First-principles data

[HSE06 band edges on the r2SCAN+rVV10 line-up] TiN/Al0.67Sc0.33N/TiN stack in short circuit ((0001)-oriented wurtzite film, Ti-terminated (111) electrodes), 8 cation planes thick, ordered alloy with zigzag chains of the rarer cation, rock-salt TiN strained to fit the film, abrupt single-domain model, with 2/3 N added for each outermost cation at its top interface, polarized toward the top interface (remark: this method missed its lab check; the electrode is strained by up to 5.6%): n-type Schottky barrier with polarisation pointing away from the interface = 0.96 eV, Φn (P pointing toward the interface) = 2.10 eV, hole Schottky barrier height with polarization pointing away from the interface = 3.29 eV, p-type Schottky barrier with polarisation pointing towards the interface = 2.15 eV
[scalar-relativistic PBE0] isolated neutral Fe–Ir diatomic system, lowest-energy electronic solution found, vs. two non-interacting atoms (remark: not checked against measurements; lacks spin-orbit coupling, which matters here): interaction energy at a separation of 1 Å = 137.6 eV, interaction energy at a separation of 1.1 Å = 81.13 eV, interaction energy at a separation of 1.2 Å = 47.37 eV, interaction energy at a separation of 1.3 Å = 27.34 eV, interaction energy at a separation of 1.4 Å = 15.59 eV, interaction energy at a separation of 1.5 Å = 8.798 eV